Calculated properties

We ran harmonic transition-state theory on rev-vdW-DF2 on the reaction Ru(EtCp)2* → Ru(cyclo[C(CH2CH2)CHCHCHCH])(EtCp)* + H* on Ru(10-11) (remark: this method missed its lab check on barriers) and found that its log10(k_1/s⁻¹), forward step, T = 200 °C is 5.6, its log10(k_1/s⁻¹), forward step, T = 300 °C is 6.7, its log10(k_1/s⁻¹), forward step, T = 400 °C is 7.5, its log10 of the reverse rate coefficient in s⁻¹ per surface site at 300 °C, for unit coverages of the reacting species is -16.1 and its log10 of the probability of reaction per surface impingement from the gas at 300 °C is 0.0.